First-principles data

P-phase Cu2MoS4
functional: r2SCAN+rVV10
average Cu Bader charge: 0.53 e
average Mo Bader charge: 1.48 e
average S Bader charge: -0.64 e

K2AuCl4 (space group P4/mmm)
functional: r2SCAN+rVV10
average K Bader charge: 0.86 e
average Au Bader charge: 0.61 e
average Cl Bader charge: -0.58 e

La2Ru2B2C (space group #12)
functional: r2SCAN
average La Bader charge: 1.54 e
average Ru Bader charge: -0.29 e
average B Bader charge: -0.64 e
average C Bader charge: -1.22 e

Ti4PN3 (space group #194)
functional: r2SCAN
average Ti Bader charge: 1.72 e
average P Bader charge: -1.35 e
average N Bader charge: -1.84 e

Mg3Rh2P2 (space group #57)
functional: r2SCAN
average Mg Bader charge: 1.61 e
average Rh Bader charge: -1.25 e
average P Bader charge: -1.17 e

Hf5P6 (space group #12)
functional: r2SCAN
average Hf Bader charge: 1.88 e
average P Bader charge: -1.57 e

ErAl3 (space group #166)
functional: r2SCAN
average Er Bader charge: 1.17 e
average Al Bader charge: -0.39 e

V5Ru6Pd (space group #71)
functional: r2SCAN
average V Bader charge: 1.15 e
average Ru Bader charge: -0.87 e
average Pd Bader charge: -0.58 e

CoNi2 (space group #12)
functional: r2SCAN
average Co Bader charge: 0.13 e
average Ni Bader charge: -0.07 e

CuC6N2H4SCl (space group #46)
functional: r2SCAN+rVV10
average Cu Bader charge: 0.77 e
average C Bader charge: 0.15 e
average N Bader charge: -1.35 e
average H Bader charge: 0.08 e
average S Bader charge: 1.35 e
average Cl Bader charge: -0.69 e

SrCaCdBi2 (space group Cmc21)
functional: r2SCAN+rVV10
average Sr Bader charge: 1.37 e
average Ca Bader charge: 1.41 e
average Cd Bader charge: 0.03 e
average Bi Bader charge: -1.41 e

Dy2Fe2Si2C (space group #12)
functional: r2SCAN
average Dy Bader charge: 1.62 e
average Fe Bader charge: -0.14 e
average Si Bader charge: -0.75 e
average C Bader charge: -1.47 e

Na5Mg2Tl4 (space group #10)
functional: r2SCAN
average Na Bader charge: 0.74 e
average Mg Bader charge: 1.22 e
average Tl Bader charge: -1.53 e

TlAgCdCl6 (space group P-31c)
functional: r2SCAN+rVV10
average Tl Bader charge: 1.38 e
average Ag Bader charge: 0.69 e
average Cd Bader charge: 1.22 e
average Cl Bader charge: -0.55 e

Zr2Ni9Cu (space group #123)
functional: r2SCAN
average Zr Bader charge: 1.56 e
average Ni Bader charge: -0.35 e
average Cu Bader charge: 0.02 e

Tc2O5 (space group #15)
functional: r2SCAN
average Tc Bader charge: 2.35 e
average O Bader charge: -0.94 e

La3Ga3Al (space group #12)
functional: r2SCAN
average La Bader charge: 1.24 e
average Ga Bader charge: -1.38 e
average Al Bader charge: 0.43 e

CsBiF6 (space group #148)
functional: r2SCAN
average Cs Bader charge: 0.96 e
average Bi Bader charge: 3.01 e
average F Bader charge: -0.66 e

La5AgZn4 (space group #123)
functional: r2SCAN
average La Bader charge: 1.15 e
average Ag Bader charge: -1.24 e
average Zn Bader charge: -1.13 e

Ba2PN3 (space group #2)
functional: r2SCAN
average Ba Bader charge: 1.45 e
average P Bader charge: 3.37 e
average N Bader charge: -2.09 e

TiPdAuIn (space group #216)
functional: r2SCAN
average Ti Bader charge: 1.49 e
average Pd Bader charge: -0.88 e
average Au Bader charge: -1.15 e
average In Bader charge: 0.54 e

Sc4RhZn3 (space group P4/mmm)
functional: r2SCAN
average Sc Bader charge: 1.49 e
average Rh Bader charge: -1.83 e
average Zn Bader charge: -1.37 e

Hf3Co4As4 (space group #6)
functional: r2SCAN
average Hf Bader charge: 1.64 e
average Co Bader charge: -0.23 e
average As Bader charge: -1.00 e

La4SbS3 (space group #47)
functional: r2SCAN+rVV10
average La Bader charge: 1.58 e
average Sb Bader charge: -1.67 e
average S Bader charge: -1.55 e

HfNbCu (space group #129)
functional: r2SCAN
average Hf Bader charge: 1.04 e
average Nb Bader charge: -0.29 e
average Cu Bader charge: -0.75 e

Zn13In (space group Fm-3c)
functional: r2SCAN
average Zn Bader charge: -0.03 e
average In Bader charge: 0.38 e

CsCrTiF6 (space group C2)
functional: r2SCAN+U
average Cs Bader charge: 0.95 e
average Cr Bader charge: 1.62 e
average Ti Bader charge: 2.20 e
average F Bader charge: -0.79 e

Rb2SbBrCl6 (space group #2)
functional: r2SCAN+rVV10
average Rb Bader charge: 0.88 e
average Sb Bader charge: 2.29 e
average Br Bader charge: -0.70 e
average Cl Bader charge: -0.56 e

K6Hg2O (space group #225)
functional: r2SCAN
average K Bader charge: 0.65 e
average Hg Bader charge: -1.11 e
average O Bader charge: -1.51 e

K2CuMnSe4 (space group Fddd)
functional: r2SCAN+rVV10
average K Bader charge: 0.82 e
average Cu Bader charge: 0.43 e
average Mn Bader charge: 0.97 e
average Se Bader charge: -0.76 e

NiInCr4S8 (space group #216)
functional: r2SCAN
average Ni Bader charge: 0.64 e
average In Bader charge: 1.36 e
average Cr Bader charge: 1.40 e
average S Bader charge: -0.95 e

InGa6 (space group #125)
functional: r2SCAN
average In Bader charge: 0.36 e
average Ga Bader charge: -0.06 e